A C substitutional on Al complexed with a C substitutional on O (C_{Al}–C_{O}) in α-aluminum oxide (space group R-3c, No. 167) (charge 0, spin 1/2, about C1 symmetry, nucleus: O with 1 C at 1.37 Å and 3 Al at 2.00 to 2.16 Å, 2.36 Å from the atom with the most spin) was studied in DD-PBE0 on HSE06 geometries, where its ¹⁷O isotropic hyperfine coupling constant equals -15.2 MHz, its anisotropic ¹⁷O hyperfine coupling constant b (A∥ = a + 2b) equals -6.26 MHz, its e²qQ/h for ¹⁷O equals -8.84 MHz and its spin density integrated over the atom's Voronoi cell equals 0.029 electrons.

Within PBEsol on HSE06 geometries, Ba on Hf's site next to interstitial H in monoclinic HfO2 (space group P21/c) (charge 0, spin 1/2, about C1 symmetry, nucleus: O with 1 O at 2.04 Å and 4 Hf at 2.12 to 2.77 Å, with the most spin) (remark: this charge is never the stable one) is found to have a ¹⁷O isotropic hyperfine coupling constant of -61.7 MHz, an anisotropic ¹⁷O hyperfine coupling constant b (A∥ = a + 2b) of -75.9 MHz, an e²qQ/h for ¹⁷O of -6.25 MHz and a spin density integrated over the atom's Voronoi cell of 0.474 electrons.

A Ge substitutional on Zr complexed with a Nb substitutional on Zr (Ge_{Zr}–Nb_{Zr}) in monoclinic zirconium dioxide (space group P21/c, No. 14) (charge 0, spin 1/2, about C1 symmetry, nucleus: O with 1 Nb at 2.07 Å and 2 Zr at 2.11 to 2.20 Å, 2.6 Å from the atom with the most spin) was studied in r2SCAN on HSE06 geometries (remark: this charge is never the stable one; in a test radical the isotropic part was over 25% off the all-electron value), where its ¹⁷O isotropic hyperfine coupling constant equals -52.5 MHz and its anisotropic ¹⁷O hyperfine coupling constant b (A∥ = a + 2b) equals -7.16 MHz.